With r²SCAN with HSE06 band edges, we obtain for O vacancy in reidite (ZrSiO4) (I41/a) (in the growth that favours it most) a formation energy with Fermi level in mid gap of 0.06 eV.
With r²SCAN with HSE06 band edges, we obtain for the point defect Ni_Ge in Ge3N4 (P31c) (site 6c at 0.08 0.51 0, in equilibrium with the phases into which the crystal would decompose) (remark: further charges may be stable) a formation energy with Fermi level in mid gap of 3.49 eV.
Calculations on the point defect H_i in silver mercury aluminum telluride AgHg2AlTe4 (I-42m) (in the growth that favours it most) with r²SCAN+rVV10 with HSE06 band edges yield a formation energy with Fermi level in mid gap of 1.46 eV.
Calculations on the point defect Si_i in kyanite (Al2SiO5) (in the growth that favours it most) with r²SCAN with HSE06 band edges yield a formation energy with Fermi level in mid gap of 6.25 eV.